DFT results

With HSE06 on r²SCAN geometries, we obtain for boron arsenide [#216] ([110] tensile deformation with full transverse and shear relaxation) (remark: on a coarse k-mesh that may miss the band edges) a band gap at the r2SCAN maximum stress of 0.00 eV.
Calculations on a Ga atom (bonded to 4 O at 1.81 to 1.92 Å) (the 2nd highest in coupling of 3 such) in amorphous In-Ga-Zn oxide (In:Ga:Zn = 1:2:1) (defect-free, quenched sample 2) with r²SCAN with semicore states (remark: such values missed their lab check; a learned potential made the glass) yield a ⁷¹Ga quadrupole coupling constant (C_Q) of 17.9 MHz.